formula, space group, case, functional, remark, result
Zr4BN3, No. 139, -, r²SCAN+rVV10, -, ρ_calc 6.90 g/cm^3; cohesive energy (E_coh) 7.31 eV/atom; D(E_F) 0.252 per eV per atom
MoBe15S16, No. 121, -, r2SCAN, the magnetic order is undecided, magnetic moment per atom 0.12 μB/atom
SnCu2BaSe4, No. 40, -, "HSE06 with spin-orbit coupling where it matters, at 300 K", -, density of states effective mass of holes calculated with the HSE06 hybrid functional 1.03 m_0
MoHfN2, No. 194, -, r2SCAN, -, heat of formation -0.90 eV/atom
SnGa4Sb2Te, No. 121, magnesium interstitial, r2SCAN, with one Ga atom pushed out of its site, binding energy E_b of one inserted Mg atom -0.99 eV; insertion voltage for a single Mg atom -0.49 V; V(host + one Mg atom) − V(host) 26.6 Å3
Nb3Sb2Te5, I-43m, (100) surface, r²SCAN+rVV10, -, E_surf 1.30 J m⁻²
Ba2ZnS3, Pnma, -, r2SCAN, -, bulk modulus B 47 GPa
Bi4As2Se3, P-3m1, Sr on Bi's site, "the study of a defect (r²SCAN+rVV10, against HSE06's band edges)", -, "mid-gap defect formation energy in the most favourable chemical-potential limit 1.04 eV; defect formation energy E_f (most stable site, E_F at mid-gap, growth conditions favoring the defect) 1.04 eV"
Ga3Ag5Mg2, No. 15, -, r2SCAN, -, rigidity modulus 26 GPa; elastic modulus (E) 70 GPa
ZnMoO4, C2/m, (010) surface, r2SCAN, -, E_surf 0.35 J m⁻²
Pt4Cu3, R3, -, r²SCAN+rVV10, -, mean atomic volume 13.7 Å3/atom
Mg5Ca, No. 189, -, r2SCAN, -, magnetic moment per atom 0.00 μB/atom
Ni4BaO8, No. 2, -, r²SCAN+U, -, magnetic moment per atom 0.00 μB/atom
SnCu2La2, No. 127, -, r2SCAN, -, heat of formation -0.45 eV/atom
Bi3Pt2Ca3, No. 63, (010) face, r2SCAN, -, E_surf 0.47 J m⁻²
ZrBa4O6, No. 167, -, HSE06, -, calculated band-gap energy 4.58 eV
CeLi2N2, No. 164, -, HSE06, -, magnetic moment per atom 0.00 μB/atom
HfSc4N4, No. 87, -, LDA, -, surface energy of the most stable facet and termination 1.55 J m⁻²; electron work function for the energetically most favorable surface orientation and termination 3.00 eV
BiGeTe3, No. 148, -, r²SCAN+D4, -, magnetic moment per atom 0.00 μB/atom
breyite (CaSiO3), P-1, -, HSE06, -, calculated minimum vertical gap between the valence and conduction bands 6.66 eV
Ba3SrNb2O9, P-3m1, -, DD-RSH-CAM with spin-orbit coupling, -, calculated energy by which the lowest direct gap exceeds the band gap with the DD-RSH-CAM functional 0.06 eV
Zn2MgN2, No. 164, -, r2SCAN, -, ρ_calc 5.60 g/cm^3; formation energy with respect to competing phases 30 meV per atom; cohesive energy (E_coh) 3.17 eV/atom
Ni2ZrCaAs2, No. 194, "(0001) face, non-spin-polarized", r²SCAN+rVV10, -, E_surf 1.44 J m⁻²
Ca3Fe2Si4O14, P21/c, -, r²SCAN+U, -, magnetic moment per atom 0.00 μB/atom